Crystal & Space group & System & Theory & Remark & Result & experiment \\
\hline
tetragonal Gd$_3$O$_2$F$_4$ & I4/mmm & - & r2SCAN meta-GGA & - & lowest optical phonon at the zone centre (negative if imaginary) 79.22 cm⁻¹ & - \\
tetragonal MoW$_6$Al & P4/mmm & - & EAM (force field) & - & lowest optical phonon at the zone centre (negative if imaginary) 116.7 cm⁻¹ & - \\
orthorhombic Ru$_4$Cu & Immm & - & PET-OMat-S (machine-learned potential) & - & lowest optical phonon at the zone centre (negative if imaginary) 108.2 cm⁻¹ & - \\
LaPd2Al2 & P4/nmm & +1.5% biaxial strain in the (001) plane & r2SCAN meta-GGA & - & lowest optical phonon at the zone centre (negative if imaginary) 42.81 cm⁻¹ & - \\
CuAu-type CuInS$_2$ & - & - & DFT (PBEsol) & - & lowest optical phonon at the zone centre (negative if imaginary) 65.31 cm⁻¹; reflectance at 589 nm 26.59 %; refractive index at 589 nm 2.853; extinction coefficient at 589 nm 0.836; refractive index at 193 nm 1.821; extinction coefficient at 193 nm 1.774 & CuInS2 (chalcopyrite, I-42d): refractive index 2.6 \\
monoclinic C$_4$H$_8$N$_2$OS & P2$_1$/c & under an applied pressure of 4 GPa & rVV10 & doubtful: the cell isn't fully relaxed & lowest optical phonon at the zone centre (negative if imaginary) 67.57 cm⁻¹ & - \\
tetragonal MgGa$_2$Se$_4$ & P$\bar{4}$2m & - & DFT (PBEsol) & - & lowest optical phonon at the zone centre (negative if imaginary) 73.34 cm⁻¹ & - \\
In3Ga2PAs4 & Cm & - & PET-OMAD-S (machine-learned potential) & - & lowest optical phonon at the zone centre (negative if imaginary) 47.07 cm⁻¹ & - \\
rhombohedral Cd$_7$BeS$_7$Se & R3m & - & SevenNet-l3i5 (machine-learned potential) & - & lowest optical phonon at the zone centre (negative if imaginary) 18.76 cm⁻¹ & - \\
MgNa2SnTe4 & I-4 & - & HSE06 hybrid DFT & doubtful: it relaxed to a cell whose proportions differ from the given one's by over 8% & lowest optical phonon at the zone centre (negative if imaginary) 34.32 cm⁻¹ & - \\
monoclinic Ba$_4$PtSI$_2$ & P2/m & - & MACE-MPA-0 (machine-learned potential) & - & lowest optical phonon at the zone centre (negative if imaginary) 40.44 cm⁻¹ & - \\
tetragonal VRuCo$_2$ & P4/mmm & - & r2SCAN meta-GGA & - & lowest optical phonon at the zone centre (negative if imaginary) 182.5 cm⁻¹ & - \\